{"formula": "Fe2Rh", "sg": "P-3m1", "xc": "r2SCAN", "E_f [eV atom⁻¹]": -0.19}
{"formula": "Sc3LaNa4Se8", "sg": "R-3m, rhombohedral", "xc": "r2SCAN", "E_f [eV atom⁻¹]": -1.86}
{"formula": "Au2MgSc", "sg": "Fm-3m, cubic", "xc": "r2SCAN", "E_f [eV atom⁻¹]": -0.78}
{"formula": "CuTi5", "sg": "P-62m, hexagonal", "xc": "r2SCAN", "E_f [eV atom⁻¹]": 0.07}
{"formula": "Ir3NiSr2As4", "sg": "P-4m2, tetragonal", "xc": "r2SCAN", "E_f [eV atom⁻¹]": -0.65}
{"formula": "NiSrS2", "sg": "P4/nmm, tetragonal", "xc": "r2SCAN", "E_f [eV atom⁻¹]": -1.38}
{"formula": "MnAg2TlBr6", "sg": "R3, rhombohedral", "xc": "r²SCAN+U+rVV10", "E_f [eV atom⁻¹]": -0.71}
{"formula": "IrSc3O", "sg": "Pm-3m, cubic", "xc": "r2SCAN", "E_f [eV atom⁻¹]": -1.70}
{"formula": "Pu2InTl3Te6", "sg": "C2/m, monoclinic", "xc": "r²SCAN+rVV10", "E_f [eV atom⁻¹]": -0.80}
{"formula": "TiHg6As4Cl7", "sg": "Pa-3, cubic", "xc": "r²SCAN+rVV10", "E_f [eV atom⁻¹]": -0.83}
{"formula": "Gd6CoCl10", "sg": "P-1", "xc": "r²SCAN+rVV10", "E_f [eV atom⁻¹]": -2.17}
{"formula": "Zn9Ni2Sc3", "sg": "Immm, orthorhombic", "xc": "r2SCAN", "E_f [eV atom⁻¹]": -0.33}
{"formula": "V2NaCsBr8", "sg": "R-3, rhombohedral", "xc": "r²SCAN+U+rVV10", "E_f [eV atom⁻¹]": -1.29}
{"formula": "ZnAuAgZr", "sg": "F-43m, cubic", "xc": "r2SCAN", "E_f [eV atom⁻¹]": -0.32}
{"formula": "YCo9Al2", "sg": "P4/mbm", "xc": "r2SCAN", "E_f [eV atom⁻¹]": -0.18}
{"formula": "Ca4Mg3Zn2", "sg": "C2/m", "xc": "r2SCAN", "E_f [eV atom⁻¹]": -0.12}
{"formula": "PtTi5Sb2", "sg": "I4/mcm, tetragonal", "xc": "r2SCAN", "E_f [eV atom⁻¹]": -0.67}
{"formula": "C11H9NO4", "sg": "P2_1, monoclinic", "xc": "r²SCAN+rVV10", "E_f [eV atom⁻¹]": -0.35}
{"formula": "Zn2Ni9Hf", "sg": "P4/mmm, tetragonal", "xc": "r2SCAN", "E_f [eV atom⁻¹]": -0.23}
{"formula": "BaYCuSi3", "sg": "Fmmm", "xc": "r2SCAN", "E_f [eV atom⁻¹]": -0.54}
{"formula": "Al2AuMg6", "sg": "P-62m, hexagonal", "xc": "r2SCAN", "E_f [eV atom⁻¹]": -0.17}
{"formula": "Ag9Ge2O11N", "sg": "P1, triclinic", "xc": "r2SCAN", "E_f [eV atom⁻¹]": -0.62}
{"formula": "NpFeCa2O6", "sg": "P-1, triclinic", "xc": "r²SCAN+U", "E_f [eV atom⁻¹]": -2.98}
{"formula": "Pu3CuLi4Se8", "sg": "C2/m, monoclinic", "xc": "r2SCAN", "E_f [eV atom⁻¹]": -1.44}